Computed values

K4H2ClBr (P2/m) / HSE / ΔEf -1.09 eV atom⁻¹
MnFePt2Ni4 (C222) / r2SCAN+rVV10 / ΔEf -0.25 eV atom⁻¹
Mg2Pb3S5 (R-3m) / SCAN+rVV10 (remark: doubtful: it includes the strain energy of another functional's geometry) / ΔEf -1.00 eV atom⁻¹
YTi2N3 (P-3m1) / vdW-DF2 / ΔEf -1.66 eV atom⁻¹
Zn3S2Se (Immm) / vdW-DF3-opt2 / ΔEf -0.55 eV atom⁻¹
Sb2SO6 (C2/c) / MACE-MPA-0+D3(BJ) (machine-learned potential) / ΔEf -1.57 eV atom⁻¹
InGaPSb (R3m) / DFT-LDA (remark: doubtful: it includes the strain energy of another functional's geometry) / ΔEf -0.11 eV atom⁻¹
MoSTe (C2/m) / rev-vdW-DF2 (remark: doubtful: it includes the strain energy of another functional's geometry) / ΔEf -0.44 eV atom⁻¹